Computed values

PET-OMAD-S (machine-learned potential) run on ZnMo (space group I4/mmm, no. 139), under biaxial strain of -2% in the (100) plane finished: E_strain = 12.18 meV atom⁻¹, avg. in-plane stress (+ = tension) = -6.978 GPa
r2SCAN meta-GGA run on AgLaSrSe3 (space group C2/m, no. 12), under biaxial strain of -0.75% in the (010) plane finished: E_strain = 0.914 meV atom⁻¹, avg. in-plane stress (+ = tension) = -0.651 GPa
MACE-MPA-0 (machine-learned potential) run on Hf4N3 (space group R-3m, no. 166), under biaxial strain of +1.5% in the (0001) plane finished: E_strain = 7.563 meV atom⁻¹, avg. in-plane stress (+ = tension) = 6.006 GPa
r2SCAN meta-GGA run on stannite SnCdCu2Te4, uniaxial strain ∥ [110]: +3% finished: E_strain = 4.617 meV atom⁻¹, uniaxial stress (tension positive) = 1.632 GPa
PET-OMAD-S (machine-learned potential) run on PbCsI3 (space group Cmcm, no. 63), under biaxial strain of +1.6% in the (001) plane finished: E_strain = 1.207 meV atom⁻¹, avg. in-plane stress (+ = tension) = 0.264 GPa
PET-OMat-S+D3(BJ) (machine-learned potential) run on α-Zn3P2 (space group P42/nmc), +2.4% uniaxial strain along [001], other dimensions held finished: E_strain = 3.413 meV atom⁻¹, uniaxial stress (tension positive) = 2.500 GPa
rVV10 run on C8H6N2O2Te4 (space group P-1), +3% biaxial strain in the (010) plane (remark: doubtful: the cell isn't fully relaxed) finished: E_strain = 2.128 meV atom⁻¹, avg. in-plane stress (+ = tension) = 0.717 GPa
EAM (force field) run on Al2CuPtTi2 (space group P-6m2, no. 187), uniaxial strain ∥ [1-100]: -0.8% finished: E_strain = 0.222 meV atom⁻¹, uniaxial stress (tension positive) = -0.598 GPa
DFT (PBEsol) run on AlGa4In3As8 (space group Pm, no. 6), under biaxial strain of -1% in the (010) plane finished: E_strain = 2.042 meV atom⁻¹, avg. in-plane stress (+ = tension) = -1.232 GPa
EAM (force field) run on Mo2W3 (space group Fmmm, no. 69), uniaxial strain ∥ [001]: -0.75% finished: E_strain = 1.042 meV atom⁻¹, uniaxial stress (tension positive) = -2.807 GPa
r2SCAN meta-GGA run on triclinic V2Mg2O7, under biaxial strain of +1.5% in the (001) plane finished: E_strain = 2.925 meV atom⁻¹, avg. in-plane stress (+ = tension) = 2.484 GPa
DFT (PBEsol) run on brownmillerite In2Sr2O5, uniaxial strain ∥ [010]: -0.5% finished: E_strain = 0.180 meV atom⁻¹, uniaxial stress (tension positive) = -0.622 GPa
SevenNet-l3i5 (machine-learned potential) run on In5Au6 (space group C2/m, no. 12), uniaxial strain ∥ [100]: -3% (remark: doubtful: it relaxed to a cell whose proportions differ from the given one's by over 8%) finished: E_strain = 1.112 meV atom⁻¹, uniaxial stress (tension positive) = -0.459 GPa
r2SCAN meta-GGA run on LN-type TiZnO3, shear strain of +2.25% between the [0001] and [1-100] directions finished: E_strain = 1.114 meV atom⁻¹, τ = 1.591 GPa
r2SCAN meta-GGA run on kesterite Cu2ZnSnSe4 (space group I-4), -3% uniaxial strain along [100] finished: E_strain = 2.970 meV atom⁻¹, uniaxial stress (tension positive) = -1.288 GPa
SevenNet-0 (machine-learned potential) run on Fe4MnTi (space group F-43m, no. 216), shear strain of +1.12% between the [001] and [110] directions finished: E_strain = 0.318 meV atom⁻¹, τ = 0.736 GPa
SevenNet-l3i5 (machine-learned potential) run on Cs5AuO2Te (space group P4/mmm), -1.5% uniaxial strain along [001] finished: E_strain = 0.869 meV atom⁻¹, uniaxial stress (tension positive) = -0.480 GPa
PET-OMat-S (machine-learned potential) run on stannite SnHgCu2S4, biaxially strained by -3% in the (001) plane, cell otherwise fixed finished: E_strain = 17.92 meV atom⁻¹, avg. in-plane stress (+ = tension) = -4.737 GPa
PET-OMAD-S (machine-learned potential) run on BiTeS (space group C2/m, no. 12), under biaxial strain of +2% in the (001) plane finished: E_strain = 2.117 meV atom⁻¹, avg. in-plane stress (+ = tension) = 0.617 GPa
r2SCAN+D3(BJ) run on C6N4 (space group P2_1/c, no. 14), biaxially strained by +1.6% in the (010) plane, cell otherwise fixed finished: E_strain = -0.023 meV atom⁻¹, avg. in-plane stress (+ = tension) = 0.344 GPa
MACE-MPA-0 (machine-learned potential) run on SnZn2Ni3 (space group P-3m1, no. 164), shear strain of +2.4% between the [11-20] and [0001] directions finished: E_strain = 0.712 meV atom⁻¹, τ = 0.716 GPa
PET-OMAD-S (machine-learned potential) run on InMg2SbO6 (space group R3, no. 146), uniaxial strain ∥ [0001]: -2% finished: E_strain = 2.782 meV atom⁻¹, uniaxial stress (tension positive) = -3.842 GPa
PET-MAD-S 1.6 (machine-learned potential) run on TiNbMo14 (space group Cmmm), +3% uniaxial strain along [001], other dimensions held finished: E_strain = 12.69 meV atom⁻¹, uniaxial stress (tension positive) = 8.508 GPa
GFN1-xTB (tight binding) run on C (space group R-3m), +1% uniaxial strain along [0001] finished: E_strain = 0.076 meV atom⁻¹, uniaxial stress (tension positive) = 0.254 GPa
DFT (PBEsol) run on Pb2YNbO6 (space group C2/m), +2.4% biaxial strain in the (001) plane, other dimensions held (remark: doubtful: two programs disagree under PBEsol) finished: E_strain = 15.01 meV atom⁻¹
SevenNet-0 (machine-learned potential) run on Co8NiAg (space group P3m1), +2% biaxial strain in the (11-20) plane finished: E_strain = 7.458 meV atom⁻¹, avg. in-plane stress (+ = tension) = 5.019 GPa
SevenNet-0 (machine-learned potential) run on TiTlLiF6 (space group P312, no. 149), under biaxial strain of +1.5% in the (0001) plane finished: E_strain = 1.069 meV atom⁻¹, avg. in-plane stress (+ = tension) = 0.668 GPa
rev-vdW-DF2 run on In2SeS (space group P-6m2), +2% biaxial strain in the (0001) plane, other dimensions held finished: E_strain = 5.870 meV atom⁻¹, avg. in-plane stress (+ = tension) = 1.615 GPa
MACE-MPA-0 (machine-learned potential) run on Zn3Hf5 (space group P4/mmm, no. 123), under biaxial strain of -1% in the (001) plane finished: E_strain = 0.605 meV atom⁻¹, avg. in-plane stress (+ = tension) = -0.501 GPa
PET-OMAD-S (machine-learned potential) run on Sn2AlCo2 (space group P-3m1, no. 164), under biaxial strain of -1% in the (10-10) plane finished: E_strain = 2.296 meV atom⁻¹, avg. in-plane stress (+ = tension) = -2.363 GPa
MACE-MPA-0 (machine-learned potential) run on Al8Au (space group I4/mmm, no. 139), under biaxial strain of -1.5% in the (100) plane finished: E_strain = 2.037 meV atom⁻¹, avg. in-plane stress (+ = tension) = -1.286 GPa
MACE-MPA-0 (machine-learned potential) run on Cr9W4 (space group R-3m, no. 166), under biaxial strain of -0.8% in the (0001) plane finished: E_strain = 1.926 meV atom⁻¹, avg. in-plane stress (+ = tension) = -3.013 GPa